When MgGa4Se7 (#44) is calculated with DFT-r2SCAN, the heat of formation is -0.8 eV per atom.

When Ba4IrIn (#15) is calculated with DFT-r2SCAN, the net magnetic moment μ is 0.0 μB per atom.

When NaBi3 (#221) is calculated with r2SCAN+rVV10, the bulk modulus B0 is 47 GPa.

When CrRu(BO3)2 (#148) (temperature: 300) is calculated with Boltzmann equation in the hybrid HSE06 (remark: without scattering by spins), the average lattice thermal conductivity at 300 K (HSE06) is 44.9 W m-1 K-1, the smallest principal value of the HSE06 BTE lattice thermal conductivity tensor at 300 K is 38.76 W m-1 K-1 and the anisotropy factor κ_lat(max)/κ_lat(min) at T = 300 K from the BTE with the HSE06 hybrid functional is 1.24.